Task: estimate the r2SCAN+D3(BJ) result for LuHI2 [P63/mmc] (-0.8% uniaxial strain along [11-20]).
Answer: calculated band gap 3.18 eV